Computed values

crystal	symmetry	case	functional	ε_⊥ (normal to the (0001) plane) [%]
MgGeN2	P3m1	+0.8% biaxial strain in the (0001) plane	GGA-PBEsol	-0.389
ordered Sn0.4Ge0.6	R-3m	(0001) in-plane biaxial strain of +1.6%	GGA-PBE	-0.676